NbMo2CrO6 (space group R3) | r2SCAN (remark: doubtful) | ΔHf: -2.1 eV per atom
Zr2AuAl3 (space group R-3m) | r2SCAN | ΔHf: -0.7 eV per atom
In4AlAsSb4 (space group R3m) | HSE06 | ΔHf: -0.2 eV per atom
Pb5S2Se3 (space group I4/mmm) | PET-MAD-S 1.6 (machine-learned potential) | ΔHf: -0.7 eV per atom
W2C (space group R-3m) | RPA@r2SCAN | ΔHf: 0.0 eV per atom [expt.: W2C (phase not stated): formation enthalpy = -6.3 kcal/mol (298 K, combustion calorimetry)]
TaMnRu2 (space group P4/mmm) | AM05 (remark: doubtful: it includes the strain energy of another functional's geometry) | ΔHf: -0.2 eV per atom
KAuS2 (space group Pmmm) | r2SCAN | ΔHf: -0.7 eV per atom
TiTaGe2 (space group Pmmm) | PBEsol | ΔHf: -0.3 eV per atom
TaBiO5 (space group C2/c) | r2SCAN+D3(BJ) | ΔHf: -1.8 eV per atom
CuGePTe (space group R3m) | PET-OMAD-S (machine-learned potential) | ΔHf: 0.0 eV per atom
SrIrF6 (space group R-3) | HSE06 | ΔHf: -2.6 eV per atom
FrRb2Ag3Sb2 (space group R-3m) | PET-MAD-S 1.6 (machine-learned potential) | ΔHf: -0.4 eV per atom
Nb3SnS8 (space group P-3m1) | PBEsol (remark: doubtful: it includes the strain energy of another functional's geometry) | ΔHf: -0.9 eV per atom
MgPd3Pt2 (space group P-3m1) | PBEsol | ΔHf: -0.3 eV per atom
Ba2ZrSnN4 (space group I-4) | r2SCAN | ΔHf: -0.9 eV per atom
SrAgO2 (space group Cmmm) | PBEsol | ΔHf: -1.5 eV per atom